DFT results

AlMgB4 [No. 191], Tl-on-Al substitution, substituted fraction x = 1/4 by revTPSS → D(E) averaged from about 0.4 eV below to about 0.4 eV above E_F 0.141 states/eV per atom
ZnLaSi [No. 22] by SOGGA → D(E) averaged from about 0.4 eV below to about 0.4 eV above E_F 0.548 states/eV per atom
Au6MgGe [No. 123], Sn-on-Ge substitution, substituted fraction x = 1/4 by TASK → D(E) averaged from about 0.4 eV below to about 0.4 eV above E_F 0.305 states/eV per atom
CoW3B3 [No. 63], neutral B vacancy (9-fold site), simulation box of 42 atoms by r²SCAN+rVV10 → D(E) averaged from about 0.4 eV below to about 0.4 eV above E_F 0.431 states/eV per atom
normal spinel Al2NiO4, Zn-on-Al substitution, substituted fraction x = 1/16 by optB88-vdW → D(E) averaged from about 0.4 eV below to about 0.4 eV above E_F 0.308 states/eV per atom, DOS spin polarization near E_F -98.94 %, total magnetic moment per cell 17 Bohr magnetons, highest spin moment of any atom 1.658 Bohr magnetons
Al2Ti5C2N [No. 166], Sn-on-Ti substitution (next to 3 C), substituted fraction x = 1/20 by SOGGA → D(E) averaged from about 0.4 eV below to about 0.4 eV above E_F 0.409 states/eV per atom
Y2Cu3Zn4Al [P-4m2], Ga substituting for Al, 1 in 4 by DFT (PBEsol) → D(E) averaged from about 0.4 eV below to about 0.4 eV above E_F 0.525 states/eV per atom
AgPt2B [No. 11], Pb-on-Ag substitution, substituted fraction x = 1/8 by DFT (PBEsol) → D(E) averaged from about 0.4 eV below to about 0.4 eV above E_F 0.284 states/eV per atom
V3GaIn2C3Ge3, sheet by DFT-LDA → D(E) averaged from about 0.4 eV below to about 0.4 eV above E_F 0.495 states/eV per atom
Al8Ni4CoMn3 [No. 139] by rVV10 → D(E) averaged from about 0.4 eV below to about 0.4 eV above E_F 0.567 states/eV per atom, DOS spin polarization near E_F -21.17 %, G_H 70.56 GPa, Hill Young's modulus E_H 183.1 GPa, Γ-point frequency of the computational cell's topmost phonon branch 387.5 1/cm, highest spin moment of any atom 1.798 Bohr magnetons
IrPdW6 [No. 200] by LAK → D(E) averaged from about 0.4 eV below to about 0.4 eV above E_F 0.882 states/eV per atom, ΔE_mix vs. Pm-3n W3Ir and Pm-3n W3Pd 4.045 meV/atom
B2 RuTi, Mo-on-Ti substitution, substituted fraction x = 1/16 by hybrid DFT (HSE06) → D(E) averaged from about 0.4 eV below to about 0.4 eV above E_F 0.236 states/eV per atom
GaAu4La2Ge3 [No. 21], As-on-Ge substitution (4-fold site), substituted fraction x = 1/9 by hybrid DFT (HSE06) → D(E) averaged from about 0.4 eV below to about 0.4 eV above E_F 0.292 states/eV per atom
AlGaNbTi [No. 47], Pb-on-Ga substitution, substituted fraction x = 1/8 by DFT (PBEsol) → D(E) averaged from about 0.4 eV below to about 0.4 eV above E_F 0.559 states/eV per atom
Al5Ir6Zr [No. 65] by OFR2 → D(E) averaged from about 0.4 eV below to about 0.4 eV above E_F 0.272 states/eV per atom
Al7Ag4 [No. 1], neutral N interstitial, simulation box of 33 atoms by r²SCAN+rVV10 → D(E) averaged from about 0.4 eV below to about 0.4 eV above E_F 0.290 states/eV per atom